- orthorhombic Ta2Nb3B6 in No. 65: DFT (r2SCAN) bandgap calculated with spin–orbit coupling (SOC) 0.00 eV
- tetragonal Sr2CaPd3Sb4 in No. 115: hybrid DFT (HSE06) bandgap calculated with spin–orbit coupling (SOC) 0.00 eV
- orthorhombic Hf5B6 in No. 65: DFT (r2SCAN) bandgap calculated with spin–orbit coupling (SOC) 0.00 eV
- orthorhombic RhPt6Cu5 in No. 71: DFT (r2SCAN) bandgap calculated with spin–orbit coupling (SOC) 0.00 eV
- trigonal Cs3Pb2Br9 in No. 164: r²SCAN+rVV10 bandgap calculated with spin–orbit coupling (SOC) 0.00 eV
- monoclinic Rb2SnI5 in No. 8: r²SCAN+rVV10 bandgap calculated with spin–orbit coupling (SOC) 0.00 eV
- Ir4GeSi3 in Pm: DFT (r2SCAN) bandgap calculated with spin–orbit coupling (SOC) 0.00 eV
- orthorhombic ZrIrIn in No. 62: DFT (r2SCAN) bandgap calculated with spin–orbit coupling (SOC) 0.00 eV